DFT results

Y6Ga3O2 (space group #139) by SevenNet-l3i5 (machine-learned potential) -> Voigt–Reuss–Hill shear modulus 24.89 GPa, modulus of elasticity (Hill average) 67.23 GPa, C11 146.5 GPa, C12 79.16 GPa, C13 44.68 GPa, C33 85.78 GPa
La2IrGe (space group #11) by SevenNet-0 (machine-learned potential) (remark: doubtful: it relaxed to a cell whose proportions differ from the given one's by over 8%) -> Voigt–Reuss–Hill shear modulus 16.27 GPa, modulus of elasticity (Hill average) 45.06 GPa, Voigt-Reuss-Hill Poisson ratio ν_VRH 0.385, polycrystalline longitudinal sound velocity 3.182 km s⁻¹, polycrystalline shear wave velocity 1.378 km s⁻¹, Θ_D (elastic) 155.9 K
SnCd2ZnSe4 (space group #1) by PET-OMAD-S+D3(BJ) (machine-learned potential) -> Voigt–Reuss–Hill shear modulus 11.87 GPa, modulus of elasticity (Hill average) 32.65 GPa, Voigt-Reuss-Hill Poisson ratio ν_VRH 0.376, polycrystalline longitudinal sound velocity 3.157 km s⁻¹, polycrystalline shear wave velocity 1.409 km s⁻¹, Θ_D (elastic) 161.5 K
Au5Cu3 (space group #107) by EAM (force field) -> Voigt–Reuss–Hill shear modulus 32.72 GPa, modulus of elasticity (Hill average) 91.35 GPa, C11 181.2 GPa, C12 126.4 GPa, C13 138.2 GPa, C33 152.7 GPa